Computed values

DFT-PBEsol gives TeSnO4 in Cmmm a volume per atom of 13.3 Å^3/atom.